DFT results

With r2SCAN+U+rVV10, we obtain for monoclinic cesium copper manganese chloride Cs2Cu2MnCl6 [#12] a b-axis hole effective mass of 1.4 m_0, a hole effective mass at 16° from the c axis of 5.8 m_0 and an effective mass of holes at 16° to the bc-plane normal of 22 m_0.

With r2SCAN, we obtain for cubic ordered Zr0.125Ti0.875N [#225] a Ti–N nearest-neighbor distance of 2.09 Å and a Zr–N nearest-neighbor distance of 2.19 Å.

Calculations on Co3Ni2Ir2 [C2/m] with r2SCAN yield a Ni local moment of 0.83 μ_B and an Ir local moment of 0.87 μ_B.

Calculations on monoclinic lead protactinium selenide Pb3Pa2Se8 [#12] with r2SCAN+rVV10 shifted to the HSE06 gap yield a calculated offset of the absorption onset above the band gap of 0.47 eV, an energy at which direct absorption first reaches 10 per micrometre of 2.50 eV, a linear absorption coefficient (direct transitions, 589 nm) of 1.9 per μm and a limiting efficiency of a 0.5-micrometre-thick solar cell based on the direct absorption spectrum of 17.2 %.

Calculations on orthorhombic KLiWO4·H2O [#61] with r2SCAN shifted to the HSE06 gap yield a refractive index in the long-wavelength limit of 1.69, a high-frequency dielectric constant ε_∞ of 2.86, a n at 589 nm of 1.71, an optical birefringence (λ → ∞) of 0.034, a birefringence Δn at 589 nm of 0.035 and an Abbe value of 44.

Calculations on tetragonal LiAcOI2 [#129] with r2SCAN+rVV10 yield a formation energy of -2.40 eV atom⁻¹.

Calculations on monoclinic ordered PdSn0.5Ge0.5 [#14] with r2SCAN yield a Drude plasma energy ħΩ_p of 4.55 eV, an rms electron group velocity at E_F of 6.84 ×10⁵ m/s, a resistivity–mean free path product (ρλ) of 17.1 ×10⁻¹⁶ Ω m², a lowest plasma frequency ω_p of 3.95 eV, a largest principal value of ω_p of 4.97 eV and a ρλ product along the best axis of 14.0 ×10⁻¹⁶ Ω m².

Calculations on monoclinic C17H12O5 [#4] with r2SCAN+rVV10 yield an average net Bader charge per C atom of 0.29 e, an average net Bader charge per H atom of 0.08 e and an average net Bader charge per O atom of -1.16 e.

With r2SCAN+rVV10, we obtain for AgCuSe [Cm] a bulk modulus B of 44 GPa.

Calculations on cubic lanthanum copper rhodium oxide LaCu3Rh4O12 [#204] with r2SCAN yield a Cu–O nearest-neighbor distance of 1.87 Å, a Rh–O nearest-neighbor distance of 2.02 Å and a La–O nearest-neighbor distance of 2.63 Å.

With r2SCAN, we obtain for orthorhombic ScZr2Au intermetallic [#71] (remark: metallic, and in good metals electrons carry most of the heat) a Pugh's ratio B/G of 2.35, a compressional wave velocity of 4.22 km/s, a transverse sound velocity of 2.20 km/s, an average acoustic velocity of 2.46 km/s, a T_D of 266 K and a minimum lattice thermal conductivity of 0.63 W/m·K.

Calculations on rock-salt gadolinium bismuthide with r2SCAN+rVV10 yield a d(log moment)/d(log volume) of 0.03 and a bulk modulus B of 58.2 GPa.

Calculations on monoclinic potassium vanadium sulfide KV10S16 [#13] with r2SCAN yield a PDOS(E_F) of vanadium 3d orbitals per eV per atom of V of 0.21 and a PDOS(E_F) of sulfur 3p orbitals per eV per atom of S of 0.042.

Calculations on tetragonal ThGeTe [#139] with HSE06 yield a calculated band-gap energy (incl. SOC) of 0.00 eV.

With r2SCAN+rVV10, we obtain for orthorhombic CaPdBi3 intermetallic [#38] an optical absorption per unit volume of a small spherical particle in water between 400 and 700 nm of 20 μm²/μm³ and an optical absorption per unit volume of a small spherical particle in water between 700 and 1350 nm of 3.5 μm²/μm³.

Calculations on monoclinic calcium manganese sulfide Ca5MnS6 [#12] with r2SCAN yield a Pugh's ratio B/G of 1.53, a compressional wave velocity of 6.56 km/s, a transverse sound velocity of 3.88 km/s, an average acoustic velocity of 4.29 km/s, a T_D of 455 K and a minimum lattice thermal conductivity of 1.0 W/m·K.

Calculations on tetragonal lutetium iron aluminum germanide Lu2FeAl4Ge2 [#139] with r2SCAN yield a magnetic moment of 0.00 μ_B/atom.

With r2SCAN, we obtain for triclinic Pt4Cu2Ga intermetallic [#1] a 5d orbital population per Pt atom (occupied states) of 9.0, a DOS-weighted average of E − E_F over occupied Pt 5d states of -3.45 eV, a 3d orbital population per Cu atom (occupied states) of 9.7, a DOS-weighted average of E − E_F over occupied Cu 3d states of -2.58 eV, a 4s orbital population per Ga atom (occupied states) of 1.2 and a DOS-weighted average of E − E_F over occupied Ga 4s states of -7.75 eV.

Calculations on tetragonal barium rhodium iridium germanide Ba2Rh3IrGe4 [#115] with r2SCAN yield a Bader volume averaged over Ba sites of 26.1 Å3, a Bader volume averaged over Rh sites of 19.7 Å3, a Bader volume averaged over Ir sites of 22.4 Å3 and a Bader volume averaged over Ge sites of 20.0 Å3.

With r2SCAN+rVV10 shifted to the HSE06 gap, we obtain for Ca2SBr2 [R-3m] an ordinary refractive index at 589 nm of 1.95 and a n_c(589 nm) of 1.93.

With r2SCAN shifted to the HSE06 gap, we obtain for monoclinic Rb2Al2P2O [#12] a refractive index in the long-wavelength limit of 2.24, a high-frequency dielectric constant ε_∞ of 5.01, a n at 589 nm of 2.37, an optical birefringence (λ → ∞) of 0.295, a birefringence Δn at 589 nm of 0.389 and an Abbe value of 13.

Calculations on La2Ir3PdGa4 [P-4m2] with r2SCAN yield a lightness (L*) of 78, a CIELAB a* of -4, a CIELAB b* (+ yellow, − blue) of -1 and a C* value in CIELAB color space of 4.

Calculations on tetragonal Pt2AuAl2 intermetallic [#127] with r2SCAN yield a PDOS(E_F) of platinum 5d orbitals per eV per atom of Pt of 0.14, a PDOS(E_F) of gold 5d orbitals per eV per atom of Au of 0.064 and a PDOS(E_F) of aluminum 3p orbitals per eV per atom of Al of 0.19.

With r2SCAN+rVV10, we obtain for CsKAuSb [P21/m] a shear modulus G of 8.1 GPa, an E of 21.5 GPa, a Poisson ratio (ν) of 0.32, a density ρ of 5.56 g/cc, a bulk modulus B of 18.9 GPa and an elastic anisotropy index Aᵁ of 2.4.

With r2SCAN, we obtain for rhombohedral Hf3Fe8Sn intermetallic [#160] a Bader volume averaged over Hf sites of 14.2 Å3, a Bader volume averaged over Fe sites of 13.9 Å3 and a Bader volume averaged over Sn sites of 19.8 Å3.

Calculations on monoclinic lithium lead yttrium sulfide LiPbYS3 [#12] with r2SCAN yield an effective electron mass in the b direction of 0.30 m_0, an electron effective mass along [10−1] of 0.52 m_0 and a m_e* at 24° from the ab-plane normal of 0.69 m_0.

Calculations on orthorhombic ZnNiTiO(PO4)2 [#62] with r2SCAN+U shifted to the HSE06 gap yield an energy at which direct absorption first reaches 1 per micrometre of 4.89 eV, a calculated offset of the absorption onset above the band gap of 0.11 eV, an energy at which direct absorption first reaches 10 per micrometre of 5.36 eV, a linear absorption coefficient (direct transitions, 589 nm) of 0.00 per μm and a limiting efficiency of a 0.5-micrometre-thick solar cell based on the direct absorption spectrum of 0.0 %.

Calculations on rhombohedral La5NS4 [#166] with r2SCAN yield a nitrogen electric field gradient (V_zz) of 0.06 ×10²¹ V/m², a nitrogen electric field gradient (EFG) asymmetry parameter of 0.00, an abs(C_Q) for N of 0.029 MHz and a maximum nitrogen nuclear quadrupole resonance (NQR) frequency of 0.022 MHz.

Calculations on LuIrSi [Pnma] with r2SCAN yield a Bader volume averaged over Lu sites of 13.5 Å3, a Bader volume averaged over Ir sites of 23.4 Å3 and a Bader volume averaged over Si sites of 14.1 Å3.

Calculations on tetragonal copper zinc manganese telluride Cu2ZnMnTe4 [#121] with r2SCAN+rVV10 yield a shear modulus G of 9.8 GPa, an E of 27.6 GPa, a Poisson ratio (ν) of 0.41, a density ρ of 5.89 g/cc, a bulk modulus B of 52.9 GPa and an elastic anisotropy index Aᵁ of 1.1.

With HSE06, we obtain for triclinic barium copper iron fluoride Ba2Cu2FeF12 [#2] a largest unsigned sphere-projected magnetic moment among iron sites of 4.08 μ_B, a largest unsigned sphere-projected magnetic moment among copper sites of 1.06 μ_B and a largest unsigned sphere-projected magnetic moment among fluorine sites of 0.14 μ_B.

Calculations on orthorhombic Fe2CoPd3 intermetallic [#65] with r2SCAN yield an unscreened Drude plasma frequency ħω_p of 6.14 eV, an unscreened plasma energy (minimum over polarisation directions) of 5.81 eV, a −ε′/ε″ (633 nm) of 0.29, an α_s (opaque sample) of 34 %, a T_vis of a 10 nm film of 19 % and a width of the hyperbolic region of 0.00 eV.